{"compound": "BaMo3Se3", "space_group": "P63/m", "system": "r2SCAN structure", "method": "PBEsol + Boltzmann transport with a constant relaxation time", "remark": "the same calculation in r2SCAN missed its lab check on Hall coefficients for a constant mean free path; the mean Hall coefficient's sign depends on the scattering that is assumed; may not be converged; so anisotropic that a polycrystal's value can lie far from the mean", "initial slope dρ_H/dB of the ordinary Hall resistivity for B ∥ a at 295 K (negative if electron-like) [×10⁻¹⁰ m³/C]": -3.54, "ordinary Hall resistivity per unit field ρH/B at 295 K for weak B along c (negative for electron-like conduction) [×10⁻¹⁰ m³/C]": 16.8, "direction-averaged initial slope dρ_H/dB of the ordinary Hall resistivity at 295 K (negative if electron-like) [×10⁻¹⁰ m³/C]": 3.25}
{"compound": "reaction Ni(iPr-dad)2(g) + 3 AlH3(N(CH3)3)(g) → NiAl3(s) + 4 CH3CH(CH3)NCH2(g) + 3 N(CH3)3(g) + 5/2 H2(g)", "system": "iPr-dad: 1,4-diisopropyl-1,4-diazabutadiene", "method": "r2SCAN+rVV10//rev-vdW-DF2", "remark": "this method missed its lab check, putting depositions too far uphill", "ΔEel for the reaction [eV]": -0.56, "ΔG_rxn (200 °C, each gas at 1 bar) [eV]": -4.60, "ΔG_rxn (300 °C, each gas at 1 bar) [eV]": -5.44, "ΔG_rxn (400 °C, each gas at 1 bar) [eV]": -6.26}
{"compound": "amorphous In2O3", "system": "O atom (bonded to 4 In; 3.58 Å from the defect) at an O vacancy holding one H (charge +1; as H on metal; the missing O was bonded to 3 In; nearest metals In at 1.9 Å, In at 2.0 Å, In at 2.9 Å, In at 3.6 Å and In at 3.7 Å)", "method": "HSE06 on r2SCAN geometries", "remark": "such values missed their lab check; a learned potential made the glass", "C_Q(¹⁷O) [MHz]": -3.39}
{"compound": "alpha-quartz silica", "space_group": "P3_221, no. 154", "system": "(N_O–Zr_Si) defect complex, charge state +2, C1 symmetry", "method": "r2SCAN meta-GGA", "N–O bond length at the defect [angstrom]": 1.328, "total magnetic moment (spin contribution) [μB]": 1}
{"compound": "CH3N(C)CH2 adsorbed on the Mo (110) facet", "method": "optB88-vdW//rev-vdW-DF2", "remark": "the same calculation in rev-vdW-DF2 missed its lab check", "formation energy relative to CH4(g), NH3(g) and H2(g) [eV]": 2.33}
{"compound": "InGaZnO4 (IGZO)", "space_group": "P2/m, no. 10", "system": "(V_O–V_Zn) defect complex, cations ordered, O site, first shell of 2 Ga + 2 Zn with mean distance 1.99 Å, m_tot = 0 μB at q = +2 and 1 μB at q = +1, metastable (not lowest-energy) state at q = +1", "method": "r2SCAN meta-GGA", "remark": "one charge is never the lowest (negative U); one charge would lose its carrier to a band; from an extrapolated curve; such values missed their lab check", "lattice relaxation energy in charge state +1, starting from the relaxed structure of charge state +2 [eV]": 0.97, "S (q = +1, from the q = +2 geometry)": 44}
{"compound": "C2H4 adsorbed on Al/Ni-terminated NiAl(110) precovered with 6.4 Al(CH3) per nm²", "system": "0.94 nm² cell", "method": "rev-vdW-DF2", "remark": "this method missed its lab check on clean surfaces", "binding energy to the surface (negative if bound) [eV]": -0.14}
{"compound": "Al0.83Sc0.17N (wurtzite), Lu content 8.33% of cation sites", "system": "zero pressure, single Al36Sc8Lu4N48 SQS realization, uniform (no nucleation or domain walls) switching through the layered hexagonal structure", "method": "r2SCAN+rVV10", "volume per cation site (TS) [Å^3]": 21.66, "transition-state c/a ratio": 1.280, "calculated energy gap (at the transition state) [eV]": 2.27}
{"compound": "GaAl7N8", "space_group": "Cm", "system": "Fe on Al's site, an ordered alloy, on the 2a site with 4 N neighbours at a mean 1.90 Å", "method": "DD-RSH-CAM", "remark": "less sure for a partly filled d or f shell; this method missed its lab check", "ε(0/+1) − Ev [eV]": 0.48, "Ec − ε(0/+1) [eV]": 5.51, "ε(-1/0) − Ev [eV]": 4.08, "Ec − ε(-1/0) [eV]": 1.90}
{"compound": "gas-phase dissociative ionization e⁻ + Ru(PhEt) → Ru⁺ + PhEt + 2 e⁻", "system": "PhEt: ethylbenzene", "method": "B2GP-PLYP-D3(BJ)//ωB97X-D3(BJ)", "remark": "not checked against measurements; an atom's spin-orbit lowering may be too small", "thermochemical reaction threshold ΔE(0 K) [eV]": 9.30}
{"compound": "oxygen vacancy (V_O) close to the interface between amorphous Al2O3 and amorphous InGaZn4O7", "system": "5.2 Å from interface 1 in a-Al2O3, coordinated by 3 Al", "method": "HISS", "remark": "one site in one model; shallow levels aren't counted; a nearby site is lower; a lower state of another sort isn't counted; includes a wider rearrangement of the stack; a lower structure may be missing", "stable charge state across the a-InGaZn4O7 band gap [e]": 2}
{"compound": "the gas-phase dissociative ionization e⁻ + SiHBrI2 → SiHI2⁺ + Br + 2 e⁻", "method": "r2SCAN-D4//ωB97X-D3(BJ)", "remark": "not checked against measurements", "thermochemical reaction threshold ΔE(0 K) [eV]": 11.13}
{"compound": "gas-phase dissociative electron attachment e⁻ + GeMe(OMe)2 → Ge(OMe)2 + CH3⁻", "method": "B2GP-PLYP-D3(BJ)//ωB97X-D3(BJ)", "remark": "not checked against measurements", "thermochemical reaction threshold ΔE(0 K) [eV]": 0.97}
{"compound": "(0001) surface of β-Si3N4 bearing 6.0 NH2 and 6.0 NH per square nanometer", "system": "band of the antisymmetric Si-N stretch of NH bonded to two Si (one mode per cell) at the reacting site before the step N-H* + Hf(NEtMe)4 → N-Hf(NEtMe)3* + HNEtMe, A_cell = 1.5 nm²", "method": "rev-vdW-DF2", "average interatomic distance in the bonds that stretch [angstrom]": 1.718}
{"compound": "amorphous HfO2 with 6.7 OH/nm²", "system": "tetrakis(ethylmethylamido)hafnium adsorbed on a full inhibitor layer of trimethoxy(propyl)silane (bound by Si(nPr)(OMe)3 + H* → SiC5H13O2* + CH4O; 2.5 per nm²), slab cell with a surface area of 1.19 nm²", "method": "optB88-vdW//r2SCAN+rVV10", "remark": "not checked against measurements; one patch of a glass that a learned potential made", "energy of molecular adsorption, with negative values meaning bound [eV]": -1.06}
{"compound": "addition of neutral C3H4O4 to [Si(C3H3O4)(OH)3] yielding [Si(C3H2O4)(C3H3O4)(OH)(H2O)2] in aqueous medium", "system": "ligand, in any protonation state: malonate", "method": "LC-ωPBE-D3(BJ)/SMD//B3LYP-D4 with no outer waters", "remark": "not checked against measurements, and ωB97M-V/SMD's mean absolute error on binding constants is 8.1 log units", "log Keq at 25 °C": -9.5}
{"compound": "4-layer-thick WSe2 film with an AbA/CaC/AbA/BaB layer sequence", "system": "stacking notation starts at the bottom, capitals mark anions", "method": "r2SCAN+rVV10", "remark": "not checked against measurements", "share of the CBM partial charge density in layer 1 from the bottom [%]": 13, "share of the CBM partial charge density in layer 2 from the bottom [%]": 39, "share of the CBM partial charge density in layer 3 from the bottom [%]": 33, "share of the CBM partial charge density in layer 4 from the bottom [%]": 15}
{"compound": "fluorine-doped silicate glass (SiOF) with 7 at% F (Si36F8O68 supercell)", "system": "one HCl molecule, transition structure at the bottleneck site of one cell, centred 2.2 Å from the nearest atom of the original gas-free glass, encircled by 11 Si and 11 O ring atoms, nearest contact hydrogen to fluorine at 2.31 Å", "method": "r2SCAN+rVV10", "remark": "the glass is a bond-switching model", "molecular Bader charge [e]": 0.01, "molecular bond distance d_mol [angstrom]": 1.281, "maximum host-atom displacement [angstrom]": 0.84, "strain energy of the glass network [eV]": 0.54}
{"compound": "TaN", "space_group": "P-6m2", "system": "O trapped at a vacancy of N, O next to 6 Ta and 8 N", "method": "PBEsol on rescaled r2SCAN geometries", "remark": "not checked against measurements", "Eb of interstitial O to the vacancy (no ZPE, Eb > 0 for attraction) [eV]": 5.92, "zero-point-corrected vacancy binding energy E_bind of interstitial O (ZPE from r2SCAN, positive when binding is favorable) [eV]": 5.97}
{"compound": "Be-doped rock-salt MgO (2 Be replacing Mg in 16 formula units)", "system": "one quasi-random cell, (001) film at +2% biaxial strain, space group P1, pseudocubic axes a ≤ b, single domain at 0 K and fixed strain", "method": "DFT-LDA", "remark": "the same calculation in r2SCAN+rVV10 missed its lab check; r2SCAN+rVV10 misses the rise in permittivity seen in real (Be,Mg)O films", "mean static dielectric constant ε0": 10.5, "out-of-plane static κ": 8.51, "static κ along the a axis": 11.3, "static εr along b": 11.8, "static dielectric constant along c": 8.51}
{"compound": "gas-phase dissociation V(SiH3)Cl3⁺ (rearranged) → V(SiH3)Cl2⁺ (rearranged) + Cl", "method": "ωB97M-V//ωB97X-D3(BJ)", "remark": "not checked against measurements; unsure, as CCSD(T) disagrees", "fragmentation energy at 0 K [eV]": 3.12}
{"compound": "W (tungsten)", "space_group": "Im-3m, no. 229", "system": "free-standing 1.75 nm thick (100) film, 11 monolayers, 300 K, transport along [011]", "method": "PBEsol on rescaled r2SCAN geometries", "remark": "not checked against measurements", "ballistic electrical conductance per unit width with a rigid -0.2 eV shift of the Fermi level [G₀/nm]": 17.8, "ballistic electrical conductance per unit width with a rigid -0.1 eV shift of the Fermi level [G₀/nm]": 16.4, "ballistic electrical conductance per unit width with a rigid +0.1 eV shift of the Fermi level [G₀/nm]": 16.0, "ballistic electrical conductance per unit width with a rigid +0.2 eV shift of the Fermi level [G₀/nm]": 16.6}
{"compound": "a Si dangling bond (backed by three O) near the interface of SiO2 on Si(001) (model 2)", "system": "2.6 Å into the amorphous SiO2 from interface 1, total charge 0, reaction: among the atoms of Si• + HCl, a step that breaks H-Cl and Si-H and forms Si-H and Si-Cl", "method": "LC-ωPBE", "remark": "one path at one site in one model; the dangling bond's spin starts on another atom; not checked against measurements", "energy change from the isolated neutral dangling bond and gaseous HCl to the initial state [eV]": -0.27, "relative energy of the final state (zero: separated neutral dangling bond and HCl gas molecule) [eV]": -0.11, "reaction energy for infinitely separated reactants and products [eV]": -0.14}
{"compound": "the aqueous cleavage of the Mo-O bond of MoO2(OH)-OMoO2OH (a cluster model of MoO3) by NH3", "system": "3 further explicit waters, etchant at 1 mol/L, a path on which the metal first binds the new group", "method": "ωB97M-V/C-PCM//B3LYP-D4", "remark": "this method missed its lab check; the vibrations don't confirm a saddle; includes the metal's uptake of water; the metal may hold too few waters; forms with a further bridge, which can be much lower, were left out", "Gibbs energy at 25 °C of the second transition state, where the molybdenum–oxygen bond breaks, referenced to infinitely separated reactants [kJ mol⁻¹]": -4.4}